HSE06 on r2SCAN geometries run on amorphous InGaZnO4 generated with a cooling rate of 3 K/ps, O atom (bonded to 2 In and 1 Ga; 3.13 Å from the defect) at an O vacancy holding one H (charge -1; as H on metal; the missing O was bonded to 2 In and 1 Ga; nearest metals Ga at 1.5 Å, In at 1.8 Å, In at 2.3 Å, Zn at 3.1 Å and Zn at 3.2 Å) (remark: such values missed their lab check; a learned potential made the glass; it may ionize in a larger cell; metals trap two of the electrons, and in HSE06 such forms are almost never as stable as charge +1) finished: quadrupole coupling C_Q of ¹⁷O = 4.89 MHz
HSE06 on r2SCAN geometries run on a-Ga2O3, O atom (bonded to 3 Ga at 1.80 to 2.14 Å) (the higher in coupling of 2 such), pristine, quenched model 4 (remark: such values missed their lab check; a learned potential made the glass) finished: quadrupole coupling C_Q of ¹⁷O = 5.60 MHz
HSE06 on r2SCAN geometries run on amorphous In-Ga-O with In:Ga = 3:1, O atom (bonded to 3 In and 1 Ga; 2.88 Å from the defect) at an O vacancy holding two H (charge 0; as two H on metals; the missing O was bonded to 2 In and 2 Ga; nearest metals Ga at 2.1 Å, In at 2.1 Å, Ga at 2.2 Å, In at 2.5 Å and Ga at 3.3 Å) (remark: such values missed their lab check; a learned potential made the glass) finished: quadrupole coupling C_Q of ¹⁷O = 3.77 MHz
r2SCAN meta-GGA run on amorphous In-Ga-Zn oxide (In:Ga:Zn = 5:1:3), O atom (bonded to 3 In and 1 Zn; 3.25 Å from the defect) at an O vacancy holding one H (charge +1; as H on metal; the missing O was bonded to 3 In and 1 Zn; nearest metals In at 1.9 Å, In at 2.5 Å, In at 2.5 Å, Zn at 2.6 Å and In at 3.3 Å) (remark: such values missed their lab check; a learned potential made the glass; includes a lasting rearrangement of the glass; the sign means little, as η is near 1) finished: quadrupole coupling C_Q of ¹⁷O = -1.99 MHz, field-gradient asymmetry η = 0.91
r2SCAN meta-GGA run on a-In2O3, O atom (bonded to 4 In at 2.15 to 2.17 Å), pristine, quenched model 4 (remark: such values missed their lab check; a learned potential made the glass) finished: quadrupole coupling C_Q of ¹⁷O = -1.98 MHz, field-gradient asymmetry η = 0.69
r2SCAN meta-GGA run on amorphous In-Ga-Zn-O (In:Ga:Zn = 1:2:1), O atom (bonded to 2 Ga and 1 Zn; 3.70 Å from the defect) at interstitial H (charge -1; as H on metal; nearest metals In at 1.8 Å, In at 2.6 Å, In at 3.2 Å, In at 3.4 Å and Ga at 3.4 Å) (remark: such values missed their lab check; a learned potential made the glass; usually not the lowest form at this charge; the sign means little, as η is near 1) finished: quadrupole coupling C_Q of ¹⁷O = -5.14 MHz, field-gradient asymmetry η = 0.94
r2SCAN meta-GGA run on amorphous Ga-Zn-O with Ga:Zn = 5:1, O atom (bonded to 2 Ga and 2 Zn; 3.36 Å from the defect) at an O vacancy (charge 0; the missing O was bonded to 3 Ga; nearest metals Ga at 1.5 Å, Ga at 1.9 Å, Ga at 2.5 Å, Ga at 3.1 Å and Ga at 3.5 Å) (remark: such values missed their lab check; a learned potential made the glass) finished: quadrupole coupling C_Q of ¹⁷O = -3.75 MHz, field-gradient asymmetry η = 0.51
LAK on r2SCAN geometries run on amorphous In-Zn oxide (In:Zn = 2:1), O atom (bonded to 4 In; 2.47 Å from the defect) at interstitial H (charge +1; as a hydroxyl; nearest metals In at 2.4 Å, In at 2.7 Å, In at 2.8 Å, In at 2.9 Å and In at 3.3 Å) (remark: such values missed their lab check; a learned potential made the glass; the sign means little, as η is near 1) finished: quadrupole coupling C_Q of ¹⁷O = 1.75 MHz
LAK on r2SCAN geometries run on amorphous Ga-Zn-O with Ga:Zn = 2:1, O atom (bonded to 3 Ga at 1.84 to 1.99 Å), pristine, quenched model 1 (remark: such values missed their lab check; a learned potential made the glass) finished: quadrupole coupling C_Q of ¹⁷O = 6.28 MHz
LAK on r2SCAN geometries run on amorphous In-Ga-O with In:Ga = 2:1, O atom (bonded to 4 In; 3.34 Å from the defect) at an O vacancy holding one H (charge +1; as H on metal; the missing O was bonded to 2 In and 1 Ga; nearest metals In at 1.9 Å, In at 2.1 Å, Ga at 2.6 Å, Ga at 3.1 Å and Ga at 3.3 Å) (remark: such values missed their lab check; a learned potential made the glass) finished: quadrupole coupling C_Q of ¹⁷O = -2.15 MHz
LAK on r2SCAN geometries run on amorphous Ga-Zn-O with Ga:Zn = 1:1, O atom (bonded to 2 Ga and 1 Zn; 3.82 Å from the defect) at interstitial H (charge -1; as a hydroxyl; nearest metals Zn at 2.3 Å, Ga at 2.3 Å, Ga at 2.5 Å, Ga at 3.2 Å and Zn at 3.3 Å) (remark: such values missed their lab check; a learned potential made the glass; it may ionize in a larger cell; metals trap two of the electrons, and in HSE06 such forms are almost never as stable as charge +1; includes a lasting rearrangement of the glass) finished: quadrupole coupling C_Q of ¹⁷O = 3.85 MHz
r2SCAN meta-GGA run on amorphous In-Ga-Zn-O (In:Ga:Zn = 4:1:1), O atom (bonded to 3 In; to 4 In without the defect; 3.24 Å from the defect) at an O vacancy holding one H (charge -1; as H on metal; the missing O was bonded to 2 In and 1 Ga; nearest metals In at 1.7 Å, In at 1.8 Å, In at 2.1 Å, In at 3.0 Å and In at 3.6 Å) (remark: such values missed their lab check; a learned potential made the glass; it may ionize in a larger cell; metals trap two of the electrons, and in HSE06 such forms are almost never as stable as charge +1) finished: quadrupole coupling C_Q of ¹⁷O = 4.45 MHz, field-gradient asymmetry η = 0.21